Simulation summary

compound, space group, system, theory, remark, result
Cu₂Al₅, "R3̄m, rhombohedral", "substitutional Sn impurity at the Al site (next to 12 Al), 1 in 35", r2SCAN+rVV10, -, density of states within about 0.4 eV of the Fermi level 0.332 states/eV per atom
Ca₂MgZn₃, "P6₃/mmc, hexagonal", "neutral Mg vacancy, 36-atom cell", r2SCAN, -, density of states within about 0.4 eV of the Fermi level 0.529 states/eV per atom
PdGa₄Al, "I4/mcm, tetragonal", "neutral Ga antisite on the Pd site, 24-atom cell", r2SCAN, doubtful, density of states within about 0.4 eV of the Fermi level 0.272 states/eV per atom
TiTaPtAl₃, "Amm2, orthorhombic", -, r2SCAN+rVV10, -, density of states within about 0.4 eV of the Fermi level 0.444 states/eV per atom
PtSbSe, "P3m1, trigonal", "substitutional Mo impurity at the Sb site, 1 in 9", PBEsol, -, density of states within about 0.4 eV of the Fermi level 0.381 states/eV per atom
BaYCu₂Ge₂, "P3̄m1, trigonal", "neutral Ge vacancy, 24-atom cell", PBEsol, -, density of states within about 0.4 eV of the Fermi level 0.428 states/eV per atom
HfFe₄Al, "F4̄3m, cubic", "substitutional vanadium impurity at the Hf site, 1 in 4", PBEsol, doubtful, density of states within about 0.4 eV of the Fermi level 0.856 states/eV per atom; spin polarisation near the Fermi level -3.93 %; net spin moment of the cell 22.98 μB; largest spin moment on one atom 1.700 μB
TiGaAl, "I4₁/amd, tetragonal", "neutral Al vacancy, 24-atom cell", MGGAC, -, density of states within about 0.4 eV of the Fermi level 0.441 states/eV per atom